- amorphous oxide of Ga and Zn in the atomic ratio 2:1, Zn atom (neighbours O at 1.92, 1.98 and 2.08 Å; H at 1.75 Å; nearest metal Zn at 2.95 Å; 1.75 Å from the defect) at an O vacancy holding one H (charge -1; as H on metal; the missing O was bonded to 2 Ga and 2 Zn; nearest metals Ga at 1.1 Å, Ga at 1.7 Å, Zn at 2.5 Å, Ga at 3.2 Å and Zn at 3.4 Å): r2SCAN (remark: such values missed their lab check; a learned potential made the glass; metals trap two of the electrons, and in HSE06 such forms are almost never as stable as charge +1; includes a lasting rearrangement of the glass) ⁶⁷Zn C_Q -20.7 MHz, electric field gradient asymmetry parameter 0.81
- the aqueous equilibrium [VOCl(OH)(H2O)3]⁺ + Cl⁻ + H⁺ ⇌ [VOCl2(H2O)3]⁺ + H2O: PBE0-D3(BJ)/SMD//B3LYP-D4 with no outer waters and a literature proton hydration energy (remark: not checked against measurements, and ωB97M-V/SMD's mean absolute error on binding constants is 8.1 log units) decimal logarithm of the equilibrium constant K at 25 °C 0.2
- CH3CHCH2 adsorbate on W(110): optB88-vdW//rev-vdW-DF2 (remark: the same calculation in rev-vdW-DF2 missed its lab check) adsorption energy ΔE_ads (exothermic negative) -1.68 eV, formation energy w.r.t. CH4(g) + H2(g) 1.12 eV
- Si2H6* → SiH3SiH2* + H* on Mo(110) already carrying 8.0 × 10¹⁴ O adatoms/cm², supercell area of 1.12 nm²: RPBE//rev-vdW-DF2 (remark: the layer rearranges into a higher form than its reference, and a lower one may exist; an adsorbate has partly split; an adsorbed state may be short-lived; it may split as it lands) transition-state energy relative to the adsorbed reactant 0.04 eV
- neutral Ne atom interacting with a neutral Cd atom in vacuum, lowest-energy state found, with respect to the isolated atoms: scalar-relativistic r²SCAN (remark: not checked against measurements) interaction potential at an internuclear distance of 0.2 Å 8862.8 eV, interaction potential at an internuclear distance of 0.25 Å 5451.8 eV, interaction potential at an internuclear distance of 0.3 Å 3573.2 eV, interaction potential at an internuclear distance of 0.35 Å 2478.8 eV, interaction potential at an internuclear distance of 0.4 Å 1786.8 eV, interaction potential at an internuclear distance of 0.45 Å 1301.4 eV
- O vacancy–N complex near the amorphous Al2O3/bixbyite In2O3(001) interface, 1.9 Å from interface 1 on the amorphous Al2O3 side: r2SCAN (remark: one site in one model; not checked against measurements) detachment energy of nitrogen as a free atom, with the charge state staying at 0 5.87 eV
- oxygen-vacancy–nitrogen complex near the interface of an amorphous Al2O3 film on amorphous In3GaZn2O8, 2.6 Å from interface 1 on the amorphous In3GaZn2O8 side: HISS (remark: one site in one model; not checked against measurements) detachment energy of nitrogen as a free atom, with the charge state staying at +1 2.25 eV, detachment energy of nitrogen as a free atom, with the charge state staying at 0 3.40 eV
- polar o-phase (Pca21) HfO2 (110) film with 4 layers of metal ions and vacuum on both sides, polar axis along c, clean surfaces: one-shot HSE06 on r²SCAN+rVV10 orbitals and geometries (remark: not checked against measurements; the k-mesh can miss a band edge) VBM depth below the mean vacuum level of the two faces 6.78 eV, depth of the conduction band minimum below the vacuum level, averaged over both faces 1.51 eV, calculated energy band gap (counting any surface states) 5.27 eV